Simulation summary

At the DFT (r2SCAN) level, Bi on B's site in BN [F-43m] shows a shortest Bi–N bond length, q = +2 of 1.93 angstrom, an off-centre displacement of the Bi atom at charge +2 of 0.01 angstrom, a shortest Bi–N bond length, q = +1 of 1.97 angstrom, an off-centre displacement of the Bi atom at charge +1 of 0.01 angstrom, a shortest Bi–N bond length, q = 0 of 2.03 angstrom and an off-centre displacement of the Bi atom at charge 0 of 0.01 angstrom. At the DFT (PBEsol) level, O-deficient orthorhombic Pca2_1 ZrO$_{2}$ with uncompensated vacancies on 3.12% of the O sites (lattice-matched to the (111) plane of the polar phase at -2% biaxial strain, in its own lowest-energy orientation, Zr$_{32}$O$_{62}$ supercell) (remark: not checked against measurements) shows a shortest edge length of the pseudo-cubic unit cell of 5.015 angstrom, a length of the middle pseudocubic axis of 5.016 angstrom and a largest of the three pseudocubic cell lengths of 5.204 angstrom. According to HSE06 on r²SCAN geometries, an extra Y atom in phosphosilicate glass with one P to eight Si (charge +1, mean over cells) (remark: not checked against measurements; the glass is a bond-switching model; a lower path may be missing) has a diffusion barrier for 10 Å of travel starting at the global-minimum site of 4.94 eV. At the RPBE//rev-vdW-DF2 level, SiH$_{3}$Cl* → SiH$_{2}$Cl* + H* on the Si-terminated tetragonal MoSi$_{2}$(112) surface with 1.8 C$_{6}$H$_{6}$/nm² preadsorbed (simulation cell of 1.65 nm² in the surface plane) (remark: an adsorbed state may be short-lived; DFT didn't follow the whole path) shows an E$_{a}$ of the reverse step, with the products adsorbed apart as the reference of 1.15 eV. At the HSE06+D3(BJ)//r²SCAN+rVV10 level, Zn4 supported on trimethylsilylated α-cristobalite SiO$_{2}$(101) with OSiMe3 and OH surface densities of 2.4 and 2.4 nm⁻², respectively (lowest-energy isomer identified, without surface reaction) (remark: the same calculation in r2SCAN+rVV10 missed its lab check; an atom lies within the surface; includes the cost of raising sunken adatoms to the surface) shows a per-atom dissociation energy of the supported cluster into isolated adatoms of -0.04 eV. At the r²SCAN on HSE06 geometries level, a pair made of a Si dopant on a Ge site and a Ge-site vacancy (SiGe–VGe) in rutile germanium oxide [P4$_{2}$/mnm] (charge -3, spin 1/2, about C1 symmetry, nucleus: Ge with 6 O at 1.88 to 1.93 Å, 3.16 Å from the atom with the most spin) shows a ⁷³Ge NQCC (eQV_zz/h) of 16.0 MHz and an integrated spin magnetization in the atom's Voronoi volume of -0.001 electrons. According to r²SCAN+rVV10, NH$_{2}$ on hydroxylated MgO(111) with a bridging-OH density of 13.1 per nm² (adsorbed without dissociation, 1.09/nm²) has a distortion energy of the surface on adsorption of 0.08 eV, a deformation energy of the adsorbate of 0.00 eV, an E$_{int}$ between the deformed adsorbate and surface of -0.39 eV, an E$_{ads}$,nl (nonlocal dispersion part of the adsorption energy) of -0.09 eV, a zero-point vibrational energy difference upon adsorption of 0.07 eV and an ω$_{max}$ of the adsorbate (harmonic) of 3418 cm^-1. According to TASK on r²SCAN geometries, bulk ZnTe (F-43m) in which 1.56% of the zinc sites are occupied by sodium (impurity density 2.8×10²⁰ cm⁻³) (periodic dopant array, charge state q = 0, cell fixed to the undoped r2SCAN+rVV10 lattice, no SOC) (remark: not checked against measurements) has an rms hole–defect scattering matrix element of the dopant multiplied by supercell volume Ω, for q = 0.45 Å⁻¹ at 0.14 eV from the valence band maximum of 23 eV Å³. At the HSE06+D3(BJ) level, interstitial hydrogen near the interface between amorphous HfO$_{2}$ and monolayer WS$_{2}$ (at a depth of 0.4 Å inside the single-layer WS$_{2}$ measured from interface 1, with 1 O bond(s) in the +1 charge state and 1 Hf bond(s) in the -1 charge state) (remark: one site in one model; its depth differs with its charge) shows a spin-only total magnetic moment of the supercell, charge state -1 of 0.00 μB, a nearest-neighbour distance of the H atom (H–Hf), q = -1 of 1.911 angstrom and an IAO charge of the H atom, charge state -1 of -0.37 e. At the DFT (r2SCAN) level, P21/c Hf$_{0.5}$Zr$_{0.5}$O$_{2}$ co-doped with 3.12% Y on the cation sublattice and 1.56% H on the anion sublattice (stress-free, Zr$_{16}$Hf$_{15}$YO$_{63}$H SQS supercell, one configuration) (remark: not checked against measurements) shows a relative energy with respect to the ferroelectric Pca2_1 phase of -52.0 meV per formula unit. According to HSE06 on r²SCAN geometries, an O atom (bonded to 3 Ga at 1.86 to 1.92 Å) in amorphous multicomponent oxide with In, Ga and Zn cations in a mole ratio of 1:4:1 (no defects, quench #3) (remark: such values missed their lab check; a learned potential made the glass) has a ¹⁷O C_Q of 6.14 MHz. According to a mean-field microkinetic model on optB88-vdW//rev-vdW-DF2 (worse than guessing on published processes), thermal ALD of HfSi on Si-terminated HfSi(210) (axes b < c < a) from Hf(N(CH3)2)3Cp, then SiH2Cl2 (doses: 10 Pa for 2 s then 100 Pa for 10 s, with 5 s purges) (remark: this model missed its lab check; the model has no sink for the precursor's carbon, so any that stays limits growth; no growth of HfSi, with solid SiC favoured; that may be false, as this functional puts deposition too far uphill) has a net per-cycle Hf growth at 400 °C of 0.00 atoms/nm² and a net per-cycle Si growth at 400 °C of 0.00 atoms/nm².